Computed values

| Crystal | Space group | Case | Theory | Remark | Result | lab value |
|---|---|---|---|---|---|---|
| GeSi3 | No. 63 | -0.75% equibiaxial strain in (001) | evGW@r2SCAN | - | calculated smallest direct gap 1.141 eV | - |
| Sr3S2Se | No. 164 | - | TASK | - | calculated band gap 3.80 eV | - |
| Ge5SSe2Te2 | No. 160 | - | r2SCAN | doubtful: it relaxed to a cell whose proportions differ from the given one's by over 8% | static permittivity 54.5 | - |
| Ba2Ca2Ag4AsP3 | No. 8 | - | PET-MAD-S 1.6 (machine-learned potential) | - | shear modulus (Hill average) 33.85 GPa; Young's modulus (Hill average) 84.85 GPa; highest zone-centre vibration of the computed cell 268.8 cm⁻¹; energy of mixing from BaCaAg2As2 and BaCaAg2P2 in the P-3m1 structure 2.037 meV/atom; Poisson's ratio (Hill average) 0.253; longitudinal speed of sound in a polycrystal 4.292 km/s | - |
| CaNiCuSi2 | No. 119 | - | HSE12s | - | bulk modulus 104 GPa | - |
| PbGe3 | No. 115 | keeping the SnGe3 lattice | WC | - | calculated band gap 0.00 eV | - |
| In4GeSb2Te | No. 121 | - | PET-MAD-S 1.6 (machine-learned potential) | - | volume 33.7 Å³/atom | - |
| Al5N2AsSb2 | No. 8 | - | SCAN+rVV10 | - | density of states within about 0.2 eV of the Fermi level 0.105 states/eV per atom | - |
| Sn4Te5 | No. 87 | - | PBEsol | - | bulk modulus 35 GPa | - |
| antimonic oxide | No. 43 | -2% equibiaxial strain in (001) | r2SCAN+D3(BJ)-ATM | - | mean electronic relative permittivity 3.849; long-wavelength refractive index (mean over directions) 1.962 | unstrained Sb2O5 (phase not stated): refractive index 2 (mean index) |
| WCu2In | No. 123 | keeping the WIr2In lattice | HSE06 | - | calculated band gap 0.00 eV | - |
| CsGaPH | P3m1 | - | r2SCAN | - | lattice constant a 3.999 Å; lattice constant c 6.646 Å; density 4.232 g/cm³; mean distance to the nearest neighbour 2.113 Å | - |